compound  symmetry  theory  remark  enthalpy of mixing ΔH_mix from the P2/m end members KNaIn2I4 and KNaIn2Br4 [meV per atom]
KNaIn2I2Br2  P2/m  LDA  doubtful: the cell and its end members may not have kept one structure  11.92